crystal  symmetry  system  functional  result
HfZrPtS6  P3m1  +2.25% biaxial strain in the (0001) plane, other dimensions held  rVV10  lowest optical phonon at the zone centre (negative if imaginary) 20.56 cm⁻¹
rhombohedral SnGaAlI₆  R3  uniaxially strained by +1% along [11̄00]  PET-OMat-S+D3(BJ) (machine-learned potential)  lowest optical phonon at the zone centre (negative if imaginary) 23.46 cm⁻¹
rhombohedral TiGa₂CaO₆  R3  -  DFT-r2SCAN  lowest optical phonon at the zone centre (negative if imaginary) 150.1 cm⁻¹; mean electronic relative permittivity 4.500; long-wavelength refractive index (mean over directions) 2.121; birefringence (extraordinary less ordinary index) -0.077
A15 IrV₃  -  shear strain of +0.75% between the [001] and [110] directions  DFT-HSE06  lowest optical phonon at the zone centre (negative if imaginary) 148.7 cm⁻¹
monoclinic SnCd₂O₄  C2/m  -  DFT-PBEsol  lowest optical phonon at the zone centre (negative if imaginary) 72.86 cm⁻¹
trigonal Al₃Ga₅TeSe₇  P3m1  -2.25% equibiaxial strain in (0001)  PET-OMat-S+D3(BJ) (machine-learned potential)  lowest optical phonon at the zone centre (negative if imaginary) 12.60 cm⁻¹
orthorhombic ZnY  Cmcm  -  PET-OMat-S (machine-learned potential)  lowest optical phonon at the zone centre (negative if imaginary) 93.67 cm⁻¹
trigonal LiCsTeCl₆  P312  under 8 GPa pressure  r2SCAN+D4  lowest optical phonon at the zone centre (negative if imaginary) -64.32 cm⁻¹; mean electronic relative permittivity 3.836; long-wavelength refractive index (mean over directions) 1.959; birefringence (extraordinary less ordinary index) -0.023